Formula	Space group	System	Theory	Result
ordered GeSe0.75S0.25	P-1	Pt substitutional on Ge, ordered alloy, 2i site coordinated by 1 S and 2 Se, mean distance 2.53 Å	r2SCAN+rVV10	Bader charge of the Pt atom (defect charge +1) 0.02 e; Bader charge of the Pt atom (defect charge 0) -0.10 e; Bader charge of the Pt atom (defect charge -2) -0.30 e
zinc-blende AlP	F-43m	Pt substitutional on Al	r2SCAN	Bader charge of the Pt atom (defect charge +2) -0.22 e; Bader charge of the Pt atom (defect charge -2) -0.42 e